gaseous S3 (name: trisulfur) was studied in ωB97X-D3(BJ), where its minimum Hirshfeld charge on a single S atom equals -0.09 e and its maximum Hirshfeld partial charge among the S atoms equals 0.18 e.